Simulation summary

r²SCAN gives Ir interstitial in a-La2Si2O7 (q = +2, ensemble mean over amorphous models, lowest-energy site in each) (remark: this method missed its lab check; a learned potential made the glass) a nearest-neighbour distance from Ir of 1.94 Å.